Formula; Space group; Functional; Remark; Reciprocal of the direction-averaged inverse hole effective mass [m0]
ScCr2AlO6; R3; r²SCAN; doubtful; 3.796